Compound, Symmetry, Method, Result
monoclinic HfLiRbSe₃, P2₁/m, r²SCAN+rVV10, mean Rb Bader volume 28.0 Å3; mean Li Bader volume 3.4 Å3; mean Hf Bader volume 13.4 Å3; mean Se Bader volume 37.0 Å3
Ni2Pd2GeSi, P4mm, r2SCAN, nearest-neighbour Ni–Si distance 2.29 Å; nearest-neighbour Ni–Ge distance 2.36 Å; nearest-neighbour Pd–Si distance 2.37 Å; nearest-neighbour Pd–Ge distance 2.46 Å
tetragonal CaNbRu, P4/nmm, r2SCAN, CIE L* 74; a* coordinate in CIELAB color space 0.00; b* value 6; C* 6
orthorhombic Ir₃La₂Si₅, Ibam, r2SCAN, interband contribution to ε2 at 0.5 eV 68; interband contribution to ε2 at 0.75 eV 35; interband contribution to ε2 at 1 eV 24; interband contribution to ε2 at 1.25 eV 25; interband contribution to ε2 at 1.5 eV 18; interband contribution to ε2 at 2 eV 13
orthorhombic BiO₅Sr₂Zn, Cmc2₁, r2SCAN, cell volume per atom 14.4 A^3/atom
tetragonal CrRuTaTi, P4mm, r2SCAN, mean atoms-in-molecules (AIM) charge on Ti 1.24 e; mean atoms-in-molecules (AIM) charge on Ta 0.68 e; mean atoms-in-molecules (AIM) charge on Cr -0.49 e; mean atoms-in-molecules (AIM) charge on Ru -1.44 e
alpha-BO₇PZn₃, -, r2SCAN, Vzz at the B nucleus 2.65 ×10²¹ V/m²; asymmetry parameter of the electric field gradient at B 0.03; size of the B NMR quadrupolar coupling CQ 2.60 MHz; maximum boron nuclear quadrupole resonance (NQR) frequency 1.30 MHz
tetragonal AgAl₃Ce, I4mm, r2SCAN, 5d orbital population per Ce atom (occupied states) 2.3; centre of gravity of the occupied Ce 5d states with respect to the Fermi energy -2.09 eV; 4f orbital population per Ce atom (occupied states) 1.1; centre of gravity of the occupied Ce 4f states with respect to the Fermi energy -0.39 eV; 4d orbital population per Ag atom (occupied states) 9.7; centre of gravity of the occupied Ag 4d states with respect to the Fermi energy -5.91 eV
Ti6Si2B, P-62m, r2SCAN, 450 nm reflectance 42 %; 550 nm reflectance 43 %; 633 nm reflectance 61 %; 650 nm reflectance 61 %
tetragonal IrPdPt₂, P4/mmm, r2SCAN, unscreened free-carrier plasma energy ħω_p 6.79 eV; smallest principal value of unscreened ħω_p 6.19 eV; plasmonic quality factor −ε1/ε2 at 633 nm 0.98; opaque-surface solar absorptance α_sol 20 %; luminous transmittance T_lum for a 10 nm thin film 14 %; width of the hyperbolic region 0.00 eV
orthorhombic BaRhZn₃, Imma, r2SCAN, interband contribution to ε2 at 3 eV 8.8; interband contribution to ε2 at 5 eV 5.5
hexagonal GaNi₂Ta, P6₃/mmc, r2SCAN, m(Ni) 0.08 Bohr magnetons